Calculations on HfFe4Pd in F-43m with DFT-PBEsol yield a volume of 12.9 Å^3/atom.
Calculations on Pb2CdSnS4 in R-3m (lattice fixed to that of Pb2CdSnSe4) with DFT-PBEsol yield a calculated lowest direct band-gap energy E_dir of 0.456 eV.
Calculations on ordered Mg0.2Cd0.4Zn0.4O in R3m (+2% biaxial strain parallel to (10-10)) with DFT-HSE06 yield a lattice constant a of 3.308 Å, a c-axis length of 42.75 Å, a crystal density of 5.541 g/cc, an average nearest-neighbor distance of 2.020 Å, a d_min(Cd–first shell) of 2.162 Å and a distance from Cd to its farthest first-shell neighbor of 2.214 Å.
With DFT-HSE06, we obtain for ordered W0.5Mo0.5SiC2 in P3m1 (+1% [0001] uniaxial strain) an electronic density of states near the Fermi level (within about 0.2 eV) of 0.260 states/eV per atom, an E(ε) − E(0) of 1.613 meV atom⁻¹ and a longitudinal stress in uniaxial tension (+) or compression (−) of 4.712 GPa.
Calculations on MoIr5 in Cmmm (at 8 GPa) with DFT-HSE06 yield an electronic density of states near the Fermi level (within about 0.2 eV) of 0.484 states/eV per atom.
Calculations on Sr2AgHg in Amm2 with DFT-HSE06 yield a lowest ω_opt(Γ) (< 0 if imaginary) of 58.72 cm^-1.
Calculations on CaCu2SiSe4 in I-42m (lattice fixed to that of CaCu2SiS4) with DFT-PBEsol yield a calculated lowest direct band-gap energy E_dir of 1.310 eV.
With r2SCAN+rVV10, we obtain for HgMn3Se3Te in P3m1 (remark: not the ground state) an orientationally averaged effective hole mass (harmonic average) of 0.189 m_e and a maximum site-projected spin moment of 4.556 μB.
With DFT-HSE06, we obtain for MgZrIn6 in P4/mmm a calculated band gap E_g of 0.00 eV.
Calculations on Sr4BiAs in Cmcm with DFT-HSE06 yield a volume of 36.5 Å^3/atom.
With DFT-PBEsol, we obtain for V2SbS in R3m a ΔE_f of -0.41 eV atom⁻¹.
Calculations on rock-salt CaO in Fm-3m (-3% biaxial strain in the (111) plane) with DD-RSH-CAM yield a calculated band gap E_g of 6.89 eV. Experimentally, unstrained CaO (Fm-3m) has a band gap of 6.9 eV (direct, from optical data).
Calculations on Mn5Ru in Cmmm with SevenNet-0 (machine-learned potential) (remark: doubtful: it relaxed to a cell whose proportions differ from the given one's by over 8%) yield a ΔE_f of -0.07 eV atom⁻¹.
Calculations on D022 vanadium trialuminide (+1% biaxial strain parallel to (110)) with PBEsol+DMFT yield a max. long-lived d moment (PM state) of 0.189 μB, a largest instantaneous d-electron local moment of 1.854 μB and a quasiparticle mass enhancement of 1.268.
Calculations on RbZnAs in P-6m2 with DFT-r2SCAN yield a volume of 28.3 Å^3/atom.
Calculations on HfZrCo2Zn in Imm2 (+2.25% uniaxial strain along [010], other dimensions held) with DFT-r2SCAN yield an electronic density of states near the Fermi level (within about 0.2 eV) of 0.847 states/eV per atom, an E(ε) − E(0) of 6.330 meV atom⁻¹ and a longitudinal stress in uniaxial tension (+) or compression (−) of 5.702 GPa.